Simulation summary

CoO₆Sr₂V [Fm-3m] | DFT-PBEsol | vL (polycrystal) 7.518 km s⁻¹ | aggregate shear-wave velocity VS 4.220 km s⁻¹ | elastic Debye temperature θD 634.4 K
CSi₆V₁₀ [P-31m] | vdW-DF2 | D(E) averaged from about 0.4 eV below to about 0.4 eV above EF 0.730 states/eV per atom
Ga₅NiPdSr [Imm2], (010) surface plane, t_film = 17.8 Å | DFT-r2SCAN | D(E) averaged from about 0.2 eV below to about 0.2 eV above EF 0.372 states/eV per atom
stannite Cu₂HgSiTe₄, Au_Cu center, on 1 of 8 sublattice sites | DFT-r2SCAN | substitution energy E_sub 0.4 eV
Ag₃Al₂Cu₂ [R3m], Fe_Cu center (next to 6 Ag and 6 Cu), on 1 of 8 sublattice sites | DFT-PBEsol | substitution energy E_sub 1.1 eV
CoNi, thin (001)-oriented layer, ~8 Å thick ({10-11} of the parent hexagonal lattice), outermost Co replaced by Mn | PBEsol+DMFT | long-time d-shell moment in the paramagnet (maximum over sites) 3.577 Bohr magnetons | maximum equal-time d-shell moment 3.723 Bohr magnetons
Ir₂TaZr [P4/mmm], (110) surface plane, t_film = 4.2 Å | DFT-PBEsol | calculated VBM–CBM gap 0.0 eV
Br₂FKSn [P2₁/m], neutral Fᵢ center, periodic cell with 30 atoms | DFT-r2SCAN | total spin moment per cell 1 Bohr magnetons | maximum local spin moment 0.129 Bohr magnetons
As₄CuGe₃ [Pmn2₁], (110) surface plane, t_film = 10.4 Å | r²SCAN+D3(BJ)-ATM (remark: doubtful: it includes the strain energy of another functional's geometry) | surface energy σ 0.6 J m-2
Co₂Cu₂Pt [Immm], (110) surface plane, t_film = 6.3 Å | DFT-PBEsol | magnetic moment per atom 0.7 μB per atom
Pd₈Te, thin (110)-oriented layer, roughly 12 Å in thickness, outermost Pd sites occupied by Cu | DFT-PBEsol | average nearest-neighbor distance 2.601 Å | thickness excluding van der Waals radii 9.465 Å | separation between a replacement atom and the closest atom in the rest of the thin film 2.527 Å
GeNZr₃ [Cmcm], C_N center, on 1 of 6 sublattice sites | TM | D(E) averaged from about 0.4 eV below to about 0.4 eV above EF 0.490 states/eV per atom